DFT results

optB88-vdW//rev-vdW-DF2 predicts that the surface reaction cyclo[C(CHCH2)CCHCHCH](ads) → cyclo[C(CHCH2)CCCHCH](ads) + H(ads) on Ru(10-15) (remark: the same calculation in rev-vdW-DF2 missed its lab check) has an activation barrier from the adsorbed reactant of 0.73 eV.

optB88-vdW//rev-vdW-DF2 predicts that the elementary step CoH(PF3)* + * → CoH* + PF3* on Co(0001) (remark: the same calculation in rev-vdW-DF2 missed its lab check; a ligand is bound by another atom than usual) has an activation barrier from the adsorbed reactant of 0.47 eV.

optB88-vdW//rev-vdW-DF2 predicts that cleavage of hydrogen from surface-bound CH2C, with CHC and H both staying adsorbed, on C54-TiSi2(111) terminated by silicon (remark: the same calculation in rev-vdW-DF2 missed its lab check) has an activation barrier from the adsorbed reactant of 1.10 eV.

rev-vdW-DF2 predicts that NHN* dissociation to NH* + N* at the (111) surface of molybdenum (remark: this method missed its lab check) has an activation barrier from the adsorbed reactant of 0.08 eV.

optB88-vdW//rev-vdW-DF2 predicts that the reaction Ir(EtCp)(chd)* → Ir(chd)* + (EtCp)* on Ir(211) (chd: 1,3-cyclohexadiene) (remark: the same calculation in rev-vdW-DF2 missed its lab check) has an activation barrier from the adsorbed reactant of 0.11 eV and an energy of the transition state relative to the gas-phase reactant of -4.73 eV.

r²SCAN+rVV10//rev-vdW-DF2 gives the reaction cyclo[C(CH)CHCHCHCH]* → cyclo[C(C)CHCHCHCH]* + H* on Rh(111) (remark: the same calculation in rev-vdW-DF2 missed its lab check; the slab's lower magnetic state isn't used) an activation barrier from the adsorbed reactant of 0.51 eV.

RPBE//rev-vdW-DF2 predicts that the reaction CH2NH* → CHNH* + H* on Si-terminated IrSi(011) (axes b < a < c) has an activation barrier from the adsorbed reactant of 0.46 eV and an energy of the transition state relative to the gas-phase reactant of -0.50 eV.

optB88-vdW//rev-vdW-DF2 predicts that the elementary step SiFI* + * → SiI* + F* on NbSi2(10-12) with Si termination (remark: the same calculation in rev-vdW-DF2 missed its lab check; the surface itself rearranges) has an activation barrier from the adsorbed reactant of 0.38 eV.

r²SCAN+rVV10//rev-vdW-DF2 gives the reaction Ni(CH2CHCH2)(Cp)* → Ni(CH2CHCH2)* + (Cp)* on Ni-terminated δ-Ni2Si(100) (axes b < a < c) (remark: the same calculation in rev-vdW-DF2 missed its lab check; the saddle has no imaginary mode on a rigid slab) an activation barrier from the adsorbed reactant of 0.26 eV and an energy of the transition state relative to the gas-phase reactant of -3.30 eV.

optB88-vdW//rev-vdW-DF2 predicts that (CH3)3CNH2* dissociation to (CH3)3CNH* + H* over the hexagonal MoSi2(10-11) surface with Si termination (remark: the same calculation in rev-vdW-DF2 missed its lab check) has an activation barrier from the adsorbed reactant of 0.82 eV and an energy of the transition state relative to the gas-phase reactant of -0.45 eV.

r²SCAN+rVV10//rev-vdW-DF2 gives cyclo[C(CH)CCHCHCH]* + * → cyclo[C(C)CCHCHCH]* + H* on Al3Sc(111) (Al/Sc-terminated) (remark: the same calculation in rev-vdW-DF2 missed its lab check) an activation barrier from the adsorbed reactant of 1.41 eV.

rev-vdW-DF2 predicts that Al(CH3)Cl2(a) → AlCl2(a) + CH3(a) at the Al-terminated RuAl(100) surface (remark: this method missed its lab check) has an activation barrier from the adsorbed reactant of 1.03 eV and an energy of the transition state relative to the gas-phase reactant of -1.17 eV.

optB88-vdW//rev-vdW-DF2 gives the reaction cyclo[CH2CH2CH2CHCH]* → cyclo[CH2CH2CHCHCH]* + H* on Cu(111) (remark: the same calculation in rev-vdW-DF2 missed its lab check) an activation barrier from the adsorbed reactant of 1.29 eV and an energy of the transition state relative to the gas-phase reactant of 0.63 eV.

rev-vdW-DF2 gives BH2Cl* dissociation to BHCl* + H* at the (111) surface of nickel (remark: this method missed its lab check) an activation barrier from the adsorbed reactant of 0.17 eV and an energy of the transition state relative to the gas-phase reactant of -1.73 eV.